Crystal	Theory	Remark	Result
C2/c Al2Ge2O7(110) on I-42d CuGaS2(103), fit 2	r2SCAN+rVV10	-	work of separation 1.05 J/m²; shortest distance across 1.87 Å; interface dipole -0.110 eV
CaGeN2(001) [I-42d] deposited on SiS2(010) [Ibam]	r2SCAN+rVV10	-	work of separation 0.360 J/m²; shortest distance across 2.98 Å; interface dipole 0.0719 eV
Sr2Nb5O9(001) [P4/mmm] deposited on HfSiO4(110) [I41/amd]	r2SCAN+rVV10	this method failed a lab check: work of separation	work of separation 0.782 J/m²
KMgH3(110) [Pm-3m] deposited on BaSnO3(110) [Pm-3m], coincidence cell 4	r2SCAN+rVV10	-	work of separation 1.54 J/m²; shortest distance across 0.993 Å; interface dipole -1.01 eV